First-principles data

DFT (PBEsol) run on Au4Cu3 (space group Immm) finished: elastic-constant Debye temperature TD = 219.7 K
HSE06 hybrid DFT run on NScTi2 (space group #166), fixed Ti2GaN cell finished: elastic-constant Debye temperature TD = 559.9 K
WC run on Cd3Cr (space group #221) (remark: not the ground state) finished: elastic-constant Debye temperature TD = 218.1 K
DFT (PBEsol) run on Mg3RuPd2InGe2 (space group Amm2) finished: elastic-constant Debye temperature TD = 310.7 K
r2SCAN meta-GGA run on CaO4Sr (space group #12) finished: elastic-constant Debye temperature TD = 423.1 K
DFT (PBEsol) run on cesium uranyl bromide (Cs2UO2Br4) (space group #12) finished: elastic-constant Debye temperature TD = 102.1 K
DFT (PBEsol) run on In2NaNi2 (space group #12), fixed SrNi2In2 cell finished: elastic-constant Debye temperature TD = 219.7 K
r2SCAN meta-GGA run on As2CrV (space group #26) finished: elastic-constant Debye temperature TD = 495.7 K
DFT (PBEsol) run on CsIrS2 (space group #194) finished: elastic-constant Debye temperature TD = 289.0 K
DFT (PBEsol) run on Ga3TiV2 (space group #65) finished: elastic-constant Debye temperature TD = 455.7 K
rev-vdW-DF2 run on gamma-titanium aluminide finished: elastic-constant Debye temperature TD = 549.4 K
PET-OMat-S (machine-learned potential) run on BCuTi (space group #166) finished: elastic-constant Debye temperature TD = 527.5 K